First-principles data

Formula  Symmetry  System  Method  Surface energy per unit area [J/m2]
(110)-oriented RuRhAlSi surface  F-43m, cubic  film 6.2 angstroms in thickness  GGA-PBEsol  1.93